Simulation summary

We ran r2SCAN meta-GGA on the Cu(Hf) defect in monoclinic HfO2 (total magnetic moment 2 μB for q = -1 and 1 μB for q = -2, metastable configuration at q = -2) (remark: the spin is unsure; from an extrapolated curve; such barriers missed their lab check, and real ones can be far lower) and found that its electron capture barrier Eb (classical, CCD, initial charge state q = -1) is 1.44 eV.
When the H(i)–P(Si) pair in β-Si3N4 (total magnetic moment 0 μB for q = +2 and 1 μB for q = +1, metastable configuration at q = +2) is calculated with r2SCAN meta-GGA (remark: a lower electronic state was found; it has rearranged away from the named sites; one charge is never the lowest (negative U); the pair isn't bound at some charges; the carrier changes its orbital on the way; one vibration describes it poorly; such barriers missed their lab check, and real ones can be far lower), the classical hole capture barrier at charge +1 from the configuration coordinate diagram is 0.41 eV.
When a vacancy of O in alpha-quartz SiO2 [P3221] (net spin 0 μB at charge +2 and 1 μB at charge +1) is calculated with r2SCAN meta-GGA (remark: one charge is never the lowest (negative U); the carrier changes its orbital on the way; one vibration describes it poorly; such barriers missed their lab check, and real ones can be far lower), the classical hole capture barrier at charge +1 from the configuration coordinate diagram is 0.00 eV and the Marcus activation energy for hole capture by the defect in charge state +1 is 0.00 eV.